First-principles data

| compound | space group | system | theory | result |
|---|---|---|---|---|
| AlB2-type magnesium diboride | - | B 1s core level, reference: ZrB2, in space group 191 | r²SCAN | binding energy EB (EF = 0) 186.25 eV; core-level shift -1.65 eV; initial-state component of the XPS chemical shift -1.42 eV; screening correction to the initial-state core-level shift -0.22 eV |
| 1T-platinum ditelluride | - | Te 3d5/2 core level | HSE06 | binding energy EB (EF = 0) 570.16 eV |
| indium(II) telluride | Fm-3m | Te 3d5/2 core level | HSE06 | binding energy EB (EF = 0) 569.76 eV |
| La2Sb | I4/mmm | Sb 3d core level, reference: antimony, in space group 166 | r²SCAN | binding energy EB (EF = 0) 527.43 eV; core-level shift -0.77 eV; initial-state component of the XPS chemical shift -1.00 eV; screening correction to the initial-state core-level shift 0.23 eV |